r²SCAN gives Hf12O23 (P1) a formation enthalpy of -3.7 eV atom⁻¹.

r2SCAN+rVV10 gives YAl3C3 (P63/mmc) a formation enthalpy of -0.4 eV atom⁻¹.

r²SCAN gives orthorhombic BiInSn₂O₈ (Immm) a formation enthalpy of -1.6 eV atom⁻¹.

r2SCAN+rVV10 predicts that CsY36N36 (P4/mmm) has a formation enthalpy of -1.9 eV atom⁻¹.

r²SCAN gives trigonal ScTi₅C₄N₂ (P-3m1) a formation enthalpy of -1.3 eV atom⁻¹.

r2SCAN+rVV10 gives monoclinic GaAl₂Sb₃ (Cc) a formation enthalpy of -0.2 eV atom⁻¹.

r²SCAN predicts that cubic Zn₄SeS₃ (P-43m) has a formation enthalpy of -0.9 eV atom⁻¹.

r2SCAN+rVV10 gives rhombohedral NaIrS₂ (R-3m) a formation enthalpy of -0.8 eV atom⁻¹.

r²SCAN gives NaW2O5(AsO4) (P212121) a formation enthalpy of -2.1 eV atom⁻¹.

SCAN predicts that rhombohedral Ti₃VO₆ (R3) has a formation enthalpy of -3.1 eV atom⁻¹.

r2SCAN+D4 gives orthorhombic CuHf₂Ge₂Se₆ (Pmn2₁) a formation enthalpy of -0.8 eV atom⁻¹.

PBE0 gives β-NaFeO2-type lithium indium disulfide a formation enthalpy of -1.1 eV atom⁻¹.

r2SCANh gives monoclinic Ag₇RhP₈N₁₆ (P2) a formation enthalpy of -0.2 eV atom⁻¹.

r²SCAN predicts that tetragonal Ti₂Co₂GeTe (P-4m2) has a formation enthalpy of -0.6 eV atom⁻¹.

r²SCAN predicts that AgMg2GaS4 (I-42m) has a formation enthalpy of -1.1 eV atom⁻¹.

HSE06+D3 predicts that CaIn2Se4 (Fddd) has a formation enthalpy of -1.1 eV atom⁻¹.

r²SCAN predicts that CoSi3P4 (I-42m) has a formation enthalpy of -0.2 eV atom⁻¹.

r2SCAN+rVV10 predicts that tetragonal HgBeSe₂ (I-42d) has a formation enthalpy of -0.6 eV atom⁻¹.

r²SCAN gives rhombohedral Sr₂IrBe (R3m) a formation enthalpy of -0.3 eV atom⁻¹.

r²SCAN predicts that orthorhombic Tl₂TiO₅ (Pnma) has a formation enthalpy of -1.7 eV atom⁻¹.

r²SCAN predicts that Ba3Nb2VO9 (P-3m1) has a formation enthalpy of -3.2 eV atom⁻¹.

r2SCAN+rVV10 gives tetragonal In₄SnBi₄ (I4/m) a formation enthalpy of 0.1 eV atom⁻¹.

r²SCAN gives triclinic Hf₄Zr₃SbO₁₆ (P1) a formation enthalpy of -3.4 eV atom⁻¹.

r²SCAN predicts that Eu2Mn5Al12 (R-3m) has a formation enthalpy of -0.3 eV atom⁻¹.